First-principles data

| Compound | Space group | Method | Result |
|---|---|---|---|
| ThOs2Ge2 | No. 139 | DFT (PBEsol) | modulus of rigidity 79 GPa; elastic modulus (E) 207 GPa |
| Ca4In2N | I41/amd | DFT (r2SCAN) | elongation of the equilibrium crystal shape 1.12; flatness of the equilibrium crystal shape 1; proportion of the equilibrium particle surface occupied by the dominant facet type 33 %; area-weighted mean surface energy from the Wulff construction 0.86 J/m2; nanoparticle formation energy (size 5 nm) -0.630 eV/atom; sphericity Ψ of the equilibrium particle shape 0.95 |
| Sc2Ti2N3 | No. 166 | DFT (r2SCAN) | modulus of rigidity 129 GPa; elastic modulus (E) 319 GPa |
| La2NiTiO6 | No. 14 | r2SCAN+U | ΔG(*OH) 0.48 eV; η_OER 0.82 V; free energy change from *OH to *O 2.05 eV |
| wolframite-type InTaO4 | - | DFT (r2SCAN) | elongation of the equilibrium crystal shape 1.35; flatness of the equilibrium crystal shape 1.16; proportion of the equilibrium particle surface occupied by the dominant facet type 34 %; area-weighted mean surface energy from the Wulff construction 1.20 J/m2; nanoparticle formation energy (size 5 nm) -2.513 eV/atom; sphericity Ψ of the equilibrium particle shape 0.91 |
| (110)-oriented In2TeSe4 surface | No. 87 | r2SCAN+rVV10 | ionization potential (IP) 5.59 eV |
| Zr4FeN2 | Cmcm | DFT (r2SCAN) | atomic volume 15.1 Å^3/atom |
| Cs4HfSe4 | I-42m | G0W0 with spin-orbit coupling | theoretical band gap 4.52 eV |